With DFT-PBE, we obtain for EuPbTe2 (R-3m) (-0.8% uniaxial strain along [0001]) a net magnetic moment of 1.8 μB per atom.

Calculations on FeLa5Pb3 (P6_3/mcm) with DFT-PBE yield a net magnetic moment of 0.0 μB per atom.

Calculations on Ba2HfO6Ru (P4/mmm) (-0.8% biaxial strain in the (001) plane) with DFT-PBEsol (remark: not the ground state) yield a net magnetic moment of 0.1 μB per atom.

Calculations on Co4Fe5Pd (P4/mmm) (+2% biaxial strain in the (001) plane) with DFT-PBE yield a net magnetic moment of 2.1 μB per atom.

With WC, we obtain for FeCdO4 (Imma) (at 9 GPa) a net magnetic moment of 0.3 μB per atom.

With DFT (LDA), we obtain for AuLa2Mn3Si4 (P-4m2) (+0.5% biaxial strain in the (001) plane) (remark: doubtful) a net magnetic moment of 0.5 μB per atom.

With DFT-PBEsol, we obtain for Fe5MnNi6 (P4/mmm) (-3% biaxial strain in the (001) plane, other dimensions held) a net magnetic moment of 1.3 μB per atom.

Calculations on BiFe2O6Sc (R3) (at 3 GPa) with DFT-PBE yield a net magnetic moment of 0.0 μB per atom.